K2BaCr2O8 (R-3m): theory against experiment

Density
- expt.: 3.65 g/cm³ (from specific gravity)
- calculated, DFT (r2SCAN): 3.68 g/cm³